Calculated properties

compound  space group  case  functional  energy of formation [eV]
YAuSi  P6_3/mmc  neutral Au on the Si site, relative to the pure elements, supercell of 24 atoms  PET-OMAD-S (machine-learned potential)  1.08
TaIrCo6  P4/mmm  neutral Ta-on-Ir antisite, 32-atom cell, from the pure elements  PET-OMat-S (machine-learned potential)  -1.30
Ca2Pt2Ge  Fdd2  neutral Pt vacancy, 30-atom cell, from the pure elements  r²SCAN+D3(BJ)-ATM  2.21
TiMo3Se7Te  P1  neutral O interstitial, 24-atom cell, from the pure elements  r²SCAN+rVV10  -1.44